Calculated properties

crystal, symmetry, system, theory, result
Bi2ClCsF6, #44, -, r²SCAN+rVV10, ΔH_f -2.57 eV atom⁻¹
γ-InSe, -, "gap: HSE06, wavelength: 589, thickness: 500", "r²SCAN+rVV10 with independent particles and HSE06's gap, where absorption reaches 1 per μm", absorption onset (α = 1 μm⁻¹) 1.24 eV